Simulation summary

| compound | space group | system | functional | distance from Al to its farthest first-shell neighbor [angstrom] | mean ε_trans [%] |
|---|---|---|---|---|---|
| InAlO3 | Cm | -1.5% uniaxial strain along [001] | DFT-PBE | 2.058 | 0.619 |